compound	case	theory	remark	work function [eV]
NbSSe	2D sheet, strained +3% along both in-plane axes	DFT (LDA)	doubtful	6.01
CuClBr	2D sheet	DFT-PBE	doubtful	6.03
Hf2ZrSnSe8	sheet	SCAN	-	5.97
ReSSe	2D sheet, cell parameters taken from WSSe	DFT (r2SCAN)	doubtful	4.32
Mo2VS4Se2	2D sheet	DFT-PBEsol	doubtful	5.50
ferrous sulfide	2D sheet	WC	-	4.88
NiSBr	2D sheet	rev-vdW-DF2	-	5.53
Nb2CO2	sheet	DFT-PBEsol	-	5.72
ZrTiP2Cl2	2D sheet	DFT-PBEsol	doubtful	5.53
HfZrBi2Br2	2D sheet	MS2	-	4.35
PbGa2Te4	sheet	PW91	-	5.05
niobium(IV) oxide	2D sheet	DFT (r2SCAN)	-	7.19
VSn2S6	sheet	MS2	doubtful	6.00
NbMoS2Se2	2D sheet	DFT-PBEsol	doubtful	5.68
LuNbSe6	2D sheet	DFT (r2SCAN)	doubtful	5.70
WNbTe4	2D sheet	DFT-PBEsol	-	5.00